According to DFT (PBEsol), the (11-20) face of hexagonal NbP (niobium phosphide) (P-6m2, No. 187) (6.6 Å slab) has a specific surface energy of 2.60 J m-2.
According to PET-MAD-S 1.6 (machine-learned potential), the (11-20) face of CuPt-ordered GaAs₀.₅Sb₀.₅ (10.4 Å slab) has a specific surface energy of 0.57 J m-2.
At the DFT (PBE) level, the (10-11) surface of Hf2P2S (P-3m1) (9.3 Å film) shows a specific surface energy of 0.95 J m-2.
At the PET-OMAD-S (machine-learned potential) level, the (001) surface of Ruddlesden-Popper Ba2SnO4 (I4/mmm) (13.2 Å film) shows a specific surface energy of 0.51 J m-2.
According to PBE+D3(BJ), the (10-10) face of hexagonal CuBi (P6₃/mmc, No. 194) (11.3 Å slab) (remark: doubtful: it includes the strain energy of another functional's geometry) has a specific surface energy of 1.01 J m-2.
At the PBEsol+D3(BJ) level, the (100) face of orthorhombic ordered Ge₀.₅Si₀.₅O₂ (Cmmm, No. 65) (12.3 Å slab) (remark: doubtful: it includes the strain energy of another functional's geometry) shows a specific surface energy of 1.78 J m-2.
At the DFT (LDA) level, the (100) face of orthorhombic Ga₂AlAs₂Sb (Pmn2₁, No. 31) (8.2 Å slab) (remark: doubtful: it includes the strain energy of another functional's geometry) shows a specific surface energy of 0.75 J m-2.
At the DFT (PBEsol) level, the (001) face of orthorhombic MnAs (manganese arsenide) (Pnma, No. 62) (6.0 Å slab) shows a specific surface energy of 1.60 J m-2.